Simulation summary

Ta(CH₃)₂Cl₂ on the Si-terminated (101̄2) surface of TaSi₂ / rev-vdW-DF2 (remark: the surface itself rearranges; some starts fell apart, so it may be short-lived) / shortest Ta–Si bond length between adsorbate and surface: 2.57 Å / shortest bond from adsorbate Ta to surface Ta: 2.93 Å / shortest C–Ta bond length between adsorbate and surface: 2.35 Å / shortest Cl–Ta bond length between adsorbate and surface: 2.57 Å / shortest Cl–Si bond length between adsorbate and surface: 2.29 Å / longest Ta-C bond length in the adsorbate: 2.47 Å